DFT results

Within r2SCAN, Pd3Zn (space group I4/mmm) is found to have an avg. Bader charge (Pd) of -0.19 e and an avg. Bader charge (Zn) of 0.57 e.
Within r2SCAN, F₅Mg₄N (space group C2/m, no. 12) is found to have an avg. Bader charge (Mg) of 1.76 e, an avg. Bader charge (N) of -2.41 e and an avg. Bader charge (F) of -0.92 e.